orthorhombic Al4 Ba4 N1 O1 P4 (space group Cmmm, No. 65) by DFT (r2SCAN) -> mean bond length at the N site for 4-fold coordination 1.954 angstrom